Simulation summary

Formula, Space group, Method, Result
Cr5Rh6Al, Immm, r2SCAN, average QTAIM atomic volume of Cr 10.3 Å^3; average QTAIM atomic volume of Rh 17.7 Å^3; average QTAIM atomic volume of Al 5.2 Å^3
AgNiCrF6, P-31c, r2SCAN+U, average QTAIM charge of Ag 0.85 e; average QTAIM charge of Ni 1.49 e; average QTAIM charge of Cr 2.05 e; average QTAIM charge of F -0.73 e
YIrH6, R-3m, r2SCAN, hole effective mass in the ab plane 0.40 m₀; hole eff. mass (c direction) 0.32 m₀
Hf3O3N2, Cm, GW (G0W0@r2SCAN), computed bandgap energy 4.92 eV
CuRhSiS4, Imma, r2SCAN + SOC, r2SCAN band gap with spin-orbit coupling 1.08 eV
PtCrHfO6, P42nm, r2SCAN, ab-plane effective electron mass 2.8 m₀; conduction-band effective mass along c 8.5 m₀
Y3PdZn3Si2, P-62m, r2SCAN, avg. Im ε_inter for λ from 800 to 2500 nm 25
LaEu3Si4, Pmm2, r2SCAN, ΔHf -0.72 eV/atom